Simulation summary

According to SevenNet-l3i5 (machine-learned potential), the potassium sodium gold arsenide K3NaAu2As2 [Pm, #6] has an enthalpy of formation of -0.53 eV atom⁻¹.
According to r2SCAN+rVV10, the (10-11) face of titanium indium nitride Ti2In2N [R-3m, #166] (5.4 Å thick film) has a workfunction of 3.59 eV.
At the PET-MAD-S 1.6 (machine-learned potential) level, BaCd2 intermetallic [Imma, #74] shows a mean atomic volume of 31.4 Å^3/atom.
According to PBEsol, the (100) surface of Nb2Au [P4/nmm] (10.1 Å film) has an E_surf of 2.36 J/m².
At the HSE06 level, ZnCd7S2Se4Te2 [Imm2] shows an enthalpy of formation of -0.68 eV atom⁻¹.
At the r2SCAN+SOC level, Ga substituting for In in CsCl-type RhIn [Pm-3m] (1 in 16) shows a ΔE_sub of -0.11 eV.
According to HSE06, Sn substituting for Ti in rutile TiO2 [P42/mnm] (1 in 8) has an a-axis length of 4.605 Å, a c-axis length of 2.975 Å, an average nearest-neighbor distance at the 6-coordinate dopant site of 2.040 Å and a relative change in volume per atom of 2.111 %.
At the LDA level, the (10-10) face of Mn3Ni intermetallic [P6_3/mmc, #194] (4.3 Å thick film) shows a mean density of states in a window of roughly ±0.2 eV centred on EF of 1.223 states/eV per atom.
At the r2SCAN level, a neutral Hf vacancy defect (VHf) (site 2 of 3) in TiHf2N2O3 [Amm2, #38] (relative to the pure elements, supercell of 48 atoms) (remark: doubtful: it includes the strain energy of another functional's geometry) shows a formation energy E_f of 14.29 eV.
According to r2SCAN+D3(BJ), the neutral Te self-interstitial (Te_i) in Ga8TeSe5S2 [Pm, #6] (relative to the pure elements, supercell of 32 atoms) has a formation energy E_f of 2.09 eV.
According to EV93, the (10-10) face of YbAgBi intermetallic [P6_3mc, #186] (8.3 Å thick film) has a mean density of states in a window of roughly ±0.2 eV centred on EF of 0.098 states/eV per atom.
According to PBEsol, the (10-10) surface of Mg4Au3As [R-3m] (6.7 Å film) (remark: doubtful) has a mean density of states in a window of roughly ±0.2 eV centred on EF of 0.275 states/eV per atom.
At the LDA level, a (110) film of Ta2WCu (about 9 Å thick, with Ag for the outermost Cu) shows a workfunction of 4.90 eV.
At the PET-OMat-S (machine-learned potential) level, MoWP2O8F2 [P-1] shows a mean atomic volume of 14.1 Å^3/atom.
At the HSE12s level, a neutral Pb vacancy defect (VPb) (site 2 of 3) in lead tin selenide Pb5SnSe6 [P-3m1, #164] (supercell size: 36 atoms) (remark: doubtful: a hybrid seldom loses a moment, so this one has probably kept a false state from its start) shows a theoretical maximum gap around the Fermi energy of 0.672 eV, a net spin magnetic moment per cell of 0.000 μB and a maximum local spin moment of 0.000 μB.
At the r2SCAN level, a (110) film of HfIrSn (about 9 Å thick, with Co for the outermost Ir) shows a theoretical Eg of 0.00 eV.
At the HSE06 level, the (10-10) face of yttrium manganese aluminum silicide Y3MnAl3Si2 [P-62m, #189] (11.8 Å thick film) (remark: not the ground state; doubtful) shows a workfunction of 2.89 eV.
According to MS0, a neutral Al vacancy defect (VAl) in AlB4P3As2 [R3m, #160] (relative to the pure elements, supercell of 70 atoms) (remark: doubtful: it includes the strain energy of another functional's geometry) has a formation energy E_f of 1.01 eV.
At the HSE06 level, the (10-10) face of MgZr6Bi2 intermetallic [P-62m, #189] (20.2 Å thick film) shows a mean density of states in a window of roughly ±0.2 eV centred on EF of 0.612 states/eV per atom.
At the sX-LDA level, the (100) face of francium gold selenide FrAuSe [Cmcm, #63] (10.9 Å thick film) (remark: doubtful: it includes the strain energy of another functional's geometry) shows an E_surf of 0.18 J/m².
According to optB88-vdW, a thin film exposing the (11-20) face of Zr4GeC2As (ca. 8 Å thick, outermost zirconium exchanged for hafnium) has a mean density of states in a window of roughly ±0.2 eV centred on EF of 0.415 states/eV per atom.
According to PBEsol, MnCoGe [P-62m] has a mean density of states in a window of roughly ±0.2 eV centred on EF of 0.596 states/eV per atom, a degree of spin polarisation around EF of -22.68 %, a Hill-averaged shear modulus GH of 62.88 GPa, a VRH-averaged elastic modulus E of 168.1 GPa, an elastic stiffness coefficient c11 of 241.0 GPa and an elastic stiffness coefficient c12 of 107.4 GPa.
According to r2SCAN, P substituting for C (site 2 of 2) in Mo2C [P-31m] (1 in 9) has an a-axis length of 5.281 Å, a c-axis length of 4.779 Å, an average nearest-neighbor distance at the 6-coordinate dopant site of 2.294 Å and a relative change in volume per atom of 3.110 %.
At the r2SCAN level, silver gallium sulfide (AgGaS2) [I4/mcm, #140] shows an a-axis length of 7.258 Å, a c-axis length of 6.110 Å, a crystal density of 4.989 g/cm3, a nearest-neighbor distance averaged over all atoms of 2.398 Å and an average distance d_avg from Ag to the 6 nearest atoms of 2.821 Å. As measured, AgGaS2 (I-42d) has a density of 4.702 g/cm³ (298 K).